Calculated properties

[HISS] ZnCdMg2Se2S2 [Cm, No. 8] (remark: doubtful: it includes the strain energy of another functional's geometry): mixing energy relative to Mg2CdZnSe4 and Mg2CdZnS4 in the Cm structure = 5.058 meV atom⁻¹
[HSE06 hybrid DFT] ZnCdMg2Se3S [Cm, No. 8] (remark: doubtful: it includes the strain energy of another functional's geometry): mixing energy relative to Mg2CdZnSe4 and Mg2CdZnS4 in the Cm structure = -6.627 meV atom⁻¹